Ir2Co2PtAl5 (C2/m), neutral Al vacancy (next to 6 Al, 3 Co, 3 Ir and 2 Pt), 30-atom cell by BLYP => D(E) averaged from about 0.4 eV below to about 0.4 eV above EF 0.389 states/eV per atom
indium monotelluride (Fm-3m), neutral In antisite on the Te site (In(Te)), 32-atom cell, In-rich by LDA (remark: doubtful: it includes the strain energy of another functional's geometry) => defect formation energy 0.18 eV